{"formula": "zinc-blende GeSi", "case": "P_Si, ordered model, q = +1", "xc": "PBEsol", "interatomic separation r(P-Ge) for the 4 Ge atoms closest to P [Å]": 2.42, "radial force constant k_r between P and each of its 4 nearest Ge neighbours [eV/Å²]": 5.4}